First-principles data

Sr3MoTe5 (I4/mcm)
functional: r2SCAN
ΔE_f: -1.15 eV/atom